First-principles data

At the r2SCAN level, Ga substituting for Pb in CsKMgPb in Pm (1 in 12) shows a substitution energy E_sub of 1.30 eV.

At the r2SCAN+SOC level, Hf on the Ti site in hexagonal Zr3Ti3GaSb2 in P-62m, #189 (with 11.1% hafnium) shows a mean density of states in a window of roughly ±0.4 eV centred on E_F of 0.502 states/eV per atom.

At the WC level, Ta substituting for W in WMo2Cr in P4mm (1 in 8) shows a mean density of states in a window of roughly ±0.4 eV centred on E_F of 0.654 states/eV per atom.

At the r2SCAN+rVV10 level, W on the Nb site in Cr3Si-type Nb3Rh (on 1 of 24 sublattice sites) shows a mean density of states in a window of roughly ±0.4 eV centred on E_F of 0.846 states/eV per atom.

At the r2SCAN+D3(BJ) level, monoclinic Hf3S4Te2 in C2/m, #12 shows an a of 15.07 Å, a unit-cell parameter b of 3.717 Å, a cell parameter along the c axis of 8.922 Å, a mass density of 6.433 g/cc, a mean nearest-neighbor separation of 2.591 Å and a conventional unit-cell parameter β of 108.3 °.

At the PBEsol+D3(BJ) level, tetragonal MgCuAgI4 in I-4, #82 shows a ΔE_f of -0.81 eV per atom.

According to PET-MAD-S 1.6 (machine-learned potential), hexagonal Sc6PtTe2 in P-62m, #189 has a volume per atom of 22.2 Å3/atom.

According to r2SCAN, monoclinic InSb3Se6(010) in P21/m, #11 (film thickness 4.1 Å) (remark: doubtful: it includes the strain energy of another functional's geometry) has a γ_surf of 0.13 J m⁻².

At the PBEsol level, P on the O site (site 4 of 5) in triclinic LiHFeAsO5 in P-1, #2 (on 1 of 20 sublattice sites) (remark: not the ground state; doubtful: the cell isn't fully relaxed) shows a net magnetic moment of the simulation cell (spin only) of 17 μB and a maximum local spin moment of 3.918 μB.

According to WC, tetragonal Mg4GaSn5(110) in P4/mmm, #123 (film thickness 9.4 Å) (remark: doubtful) has a mean density of states in a window of roughly ±0.2 eV centred on E_F of 0.333 states/eV per atom.

According to r2SCAN+D3(BJ), a neutral Zr-site vacancy (site 3 of 3) in trigonal Zr3S4Te2 in P3m1, #156 (36-site supercell) (remark: doubtful: the cell, or its vacuum, may be too small for this result) has a mean density of states in a window of roughly ±0.4 eV centred on E_F of 0.225 states/eV per atom.

According to LDA, a neutral Ni-on-Y antisite (site 1 of 2) in YNiP in P63/mmc (36-atom cell) (remark: doubtful: the average over energy may be far from the value at the Fermi level itself, and can even change the other way) has a mean density of states in a window of roughly ±0.4 eV centred on E_F of 0.530 states/eV per atom.

According to SOGGA, monoclinic W3MoS4Te4 in Cm, #8 has a CBM effective mass of 0.86 m0.

At the HSE06 level, monoclinic Si2CGe(100) in C2, #5 (film thickness 12.0 Å) shows an EA of 4.59 eV.

At the HSE06 level, trigonal SrCa2O3 in P-3m1, #164 shows a theoretical widest gap in the density of states around E_F of 4.993 eV and a theoretical energy gap between occupied and unoccupied states of 4.993 eV.

According to rev-vdW-DF2, hexagonal Pd2InGa(11-20) in P63/mmc, #194 (film thickness 8.3 Å) (remark: doubtful: it includes the strain energy of another functional's geometry) has a γ_surf of 1.31 J m⁻².

According to HSE06, monoclinic Ti2Cr2C3(001) in C2/m, #12 (film thickness 4.8 Å) (remark: doubtful: a missing or small moment may come from starting with too little spin, or none) has a WF of 4.23 eV.

According to SevenNet-l3i5 (machine-learned potential), hexagonal IrGa2 in P-62m, #189 has a c44 of 23.33 GPa, a Poisson's ratio (Hill) of 0.430, a longitudinal wave speed c_L in a polycrystal of 3.949 km/s, a S-wave velocity of the polycrystalline material of 1.385 km/s and an elastic Debye temperature θ_D of 189.1 K.

According to HSE06, a neutral interstitial B atom in trigonal Zr3Pt2PdZn3 in P31m, #157 (27-atom cell, chemical potentials of the pure elements) (remark: doubtful: it includes the strain energy of another functional's geometry) has a formation energy E_f of 1.19 eV.

At the r2SCAN level, Y4SnSbSe2 in P2/m shows a mean density of states in a window of roughly ±0.4 eV centred on E_F of 0.267 states/eV per atom, a G_H of 41.68 GPa, an isotropic Young's modulus in the Voigt–Reuss–Hill (VRH) scheme of 103.4 GPa, a Poisson's ratio (Hill) of 0.240, a longitudinal wave speed c_L in a polycrystal of 4.602 km/s and a S-wave velocity of the polycrystalline material of 2.691 km/s.

According to r2SCAN, MgZr5ScSn in Amm2 has a mean density of states in a window of roughly ±0.4 eV centred on E_F of 0.968 states/eV per atom, a G_H of 43.42 GPa, an isotropic Young's modulus in the Voigt–Reuss–Hill (VRH) scheme of 111.8 GPa, an energy of mixing ΔE_mix (reference states: MgZr6Sn and MgSc6Sn, both in space group P-6m2) of 14.28 meV atom⁻¹, a Poisson's ratio (Hill) of 0.288 and a longitudinal wave speed c_L in a polycrystal of 4.952 km/s.

At the HISS level, cubic Au12Ge(001) in Im-3, #204 (film thickness 11.5 Å) shows a theoretical energy band gap of 0.00 eV.

At the PBEsol level, the (110) surface of FeIrCo4 in Pmmm (4.1 Å film) (remark: not the ground state) shows a magnetic moment per atom of 1.54 μB per atom.

At the r2SCAN level, Pb on the Ta site (next to 4 Mo and 4 W) in orthorhombic Ta4W3Mo in Pmmm, #47 (on 1 of 16 sublattice sites) shows a mean density of states in a window of roughly ±0.4 eV centred on E_F of 0.715 states/eV per atom.